MgScCu [Cmcm], lattice fixed to that of MgScPt | HISS | density of states N(E) averaged over approximately EF ± 0.2 eV 0.537 states/eV per atom
YPtP [P-6m2] | r2SCAN meta-GGA | density of states N(E) averaged over approximately EF ± 0.2 eV 0.361 states/eV per atom | mean carrier speed at the Fermi energy 5.563 10⁵ m/s | ħω_p (directional average) 4.208 eV | Drude ħω_p (ab-plane component) 4.240 eV | intraband plasma energy for polarisation parallel to the c axis 4.144 eV | directionally averaged resistivity–mean free path product 17.94 10⁻¹⁶ Ω m²
MgSc3O [Pm-3m], +4.5% shear strain between [110] and [001] | DFT-LDA | density of states N(E) averaged over approximately EF ± 0.2 eV 0.621 states/eV per atom | strain energy per atom 8.444 meV atom⁻¹ | σ_shear 3.486 GPa
ZrOsSi [P-62m], lattice fixed to that of ZrOsGe | HISS | density of states N(E) averaged over approximately EF ± 0.2 eV 0.383 states/eV per atom
MgYIr2Ga2 [P-3m1] | r2SCAN meta-GGA | density of states N(E) averaged over approximately EF ± 0.2 eV 0.245 states/eV per atom | ħω_p (directional average) 3.782 eV | Drude ħω_p (ab-plane component) 4.415 eV | intraband plasma energy for polarisation parallel to the c axis 1.982 eV | directionally averaged resistivity–mean free path product 24.67 10⁻¹⁶ Ω m² | (ρλ)_ab 18.68 10⁻¹⁶ Ω m²
VTiCN [R3m], at 7.5 GPa | r2SCAN+SOC | density of states N(E) averaged over approximately EF ± 0.2 eV 0.398 states/eV per atom
Cu2IrHg [P4/mmm] | r2SCAN+SOC | density of states N(E) averaged over approximately EF ± 0.2 eV 0.540 states/eV per atom | mean carrier speed at the Fermi energy 4.359 10⁵ m/s
VPd2Au [P4/mmm], +1.5% [100] uniaxial strain, lateral dimensions fixed | HISS+SOC | density of states N(E) averaged over approximately EF ± 0.2 eV 0.437 states/eV per atom | mean carrier speed at the Fermi energy 6.265 10⁵ m/s | strain energy per atom 2.172 meV atom⁻¹ | uniaxial stress σ (positive in tension) 2.986 GPa